At the PBEsol level, MgIn3 (space group Cmmm) shows a heat of formation of -0.06 eV atom⁻¹. At the TPSS level, VReS2Te2 (space group P-6m2, #187) (remark: doubtful: it includes the strain energy of another functional's geometry) shows a heat of formation of -0.33 eV atom⁻¹. As measured, CuAl2O4 (Fd-3m) has a formation enthalpy of -1823 kJ/mol, or -2.6984 eV/atom (298 K). According to PBEsol, CuAl2O4 spinel (remark: not the ground state) has a heat of formation of -2.36 eV atom⁻¹. According to r2SCAN, TiSiS2 (space group Pmm2, #25) (remark: doubtful: it includes the strain energy of another functional's geometry) has a heat of formation of -0.69 eV atom⁻¹. According to LDA, InSb3Te6 (space group R3m, #160) has a heat of formation of -0.16 eV atom⁻¹. At the r2SCAN level, KLaHf2O6 (space group Amm2, #38) shows a heat of formation of -3.54 eV atom⁻¹. At the MACE-MPA-0 (machine-learned potential) level, Gd2AlGaO6 (space group Cm, #8) shows a heat of formation of -2.89 eV atom⁻¹. At the MACE-MPA-0 (machine-learned potential) level, GeZrO3 (space group P4mm, #99) shows a heat of formation of -2.37 eV atom⁻¹. At the PET-OMAD-S (machine-learned potential) level, In6P3As2Sb (space group P-4m2, #115) shows a heat of formation of -0.16 eV atom⁻¹. At the rev-vdW-DF2 level, Sc3InAl2N6 (space group C2, #5) (remark: doubtful: it includes the strain energy of another functional's geometry) shows a heat of formation of -1.45 eV atom⁻¹. At the PBEsol level, Ga2PSb (space group P3m1, #156) shows a heat of formation of -0.17 eV atom⁻¹. Experiment gives Cr2S3 (phase not stated) a formation enthalpy of -432.3 kJ/mol (298.15 K). According to LDA, Cr2S3 (space group R-3, #148) has a heat of formation of -0.90 eV atom⁻¹. According to WC, Zn5Sn (space group R32, #155) (remark: doubtful: it includes the strain energy of another functional's geometry) has a heat of formation of 0.11 eV atom⁻¹. At the PBE level, La2FeScO6 (space group P4/mmm, #123) (remark: doubtful: it includes the strain energy of another functional's geometry) shows a heat of formation of -2.83 eV atom⁻¹. According to PET-MAD-S 1.6+D3(BJ) (machine-learned potential), Ru4Ge3Si (space group R3, #146) has a heat of formation of -0.38 eV atom⁻¹. At the rSCAN level, VPtSi (space group F-43m, #216) shows a heat of formation of -0.54 eV atom⁻¹. According to LDA, CsKMgTe2 (space group P-4m2, #115) has a heat of formation of -0.71 eV atom⁻¹. According to MACE-MPA-0 (machine-learned potential), HfTi3Al2C2 (space group P3m1, #156) has a heat of formation of -0.71 eV atom⁻¹. Measurements on ZnS (F-43m) find a formation enthalpy of -205.98 kJ/mol (298 K, more stable of two crystalline forms). According to PBE, zinc-blende ZnS has a heat of formation of -0.80 eV atom⁻¹. At the PBEsol level, Ag2CoSn (space group Pm, #6) (FM state) shows a heat of formation of 0.16 eV atom⁻¹. According to SCAN, BaBiSe2Br (space group I4mm) (remark: doubtful: it includes the strain energy of another functional's geometry) has a heat of formation of -1.14 eV atom⁻¹. According to PBE+D3(BJ), InGaSe2 (space group R3m, #160) has a heat of formation of -0.51 eV atom⁻¹. At the PBEsol level, SrFeNO2 (space group P4/mmm) (remark: doubtful: it includes the strain energy of another functional's geometry) shows a heat of formation of -1.27 eV atom⁻¹. According to PBEsol, PbRuO3 (space group Imma) has a heat of formation of -1.01 eV atom⁻¹. According to LDA, YIn2Cu3O6 (space group C2/m) (remark: doubtful: it includes the strain energy of another functional's geometry) has a heat of formation of -1.80 eV atom⁻¹. According to MACE-MPA-0 (machine-learned potential), GeTeSe4 (space group Cmmm) has a heat of formation of 0.09 eV atom⁻¹. At the SevenNet-0 (machine-learned potential) level, CaSrTi2O6 (space group Pmm2, #25) shows a heat of formation of -3.16 eV atom⁻¹. According to MACE-MPA-0 (machine-learned potential), Fe3CoPtNi (space group P3m1) has a heat of formation of -0.06 eV atom⁻¹. Experimentally, YAlO3 (perovskite, Pnma) has a formation enthalpy of -1813.4 kJ/mol (298 K). At the WC level, YAlO3 (space group C2/m) (remark: doubtful: it includes the strain energy of another functional's geometry) shows a heat of formation of -3.20 eV atom⁻¹. At the PBE+U level, MgAgCrF6 (space group P321) shows a heat of formation of -2.83 eV atom⁻¹. According to LAK, SnTa2CGe2 (space group I-4m2, #119) has a heat of formation of 0.26 eV atom⁻¹. At the PBE level, Pb2HfTiO6 (space group P4/mmm) (remark: doubtful: it includes the strain energy of another functional's geometry) shows a heat of formation of -2.43 eV atom⁻¹.